Simulation summary

crystal & symmetry & system & method & result \\
\hline
monoclinic ZrO$_2$ & P2$_1$/c, monoclinic & $\mathrm{Si_{Zr}}$-$\mathrm{Ta_{Zr}}$, charge state -1, C1 symmetry & r²SCAN & mean Si–O distance (defect Si to 3 O neighbours) 1.760 Å; total magnetic moment (spin contribution) 0 μB \\
cubic Y2O3 & Ia-3 & Ge on Y's site next to Si on Y's site, charge -2, C1 symmetry & HSE06 at r2SCAN's lattice & mean Si–O distance (defect Si to 3 O neighbours) 1.675 Å \\
θ-Al$_2$O$_3$ & - & $\mathrm{Si_{Al}}$-$\mathrm{V_{O}}$, net charge 0, oxygen site of coordination number 3, defect symmetry C1 & RPBE at r2SCAN's lattice & mean Si–O distance (defect Si to 3 O neighbours) 1.736 Å \\
HfO$_2$ & Pca2$_1$, orthorhombic & $\mathrm{Si_{Hf}}$-$\mathrm{Ti_{Hf}}$, charge state 0, C1 symmetry & RPBE at r2SCAN's lattice & mean Si–O distance (defect Si to 3 O neighbours) 1.761 Å \\